SiH3(NEt2) adsorbed on Si(111), with one H on each top Si atom, molecularly adsorbed at 0.87 per nm²
functional: r2SCAN+rVV10
shortest nonbonded distance from adsorbate Si to surface H: 2.97 Å